Calculated properties

Compound & Space group & Method & Remark & Mixing energy relative to Ti$_{3}$MoSi$_{4}$ and Ti$_{3}$WSi$_{4}$ in the Pmmm structure [meV atom⁻¹] \\
\hline
Ti$_{6}$MoWSi$_{8}$ & Cmmm, orthorhombic & DFT (LDA) & doubtful: it includes the strain energy of another functional's geometry & -0.378 \\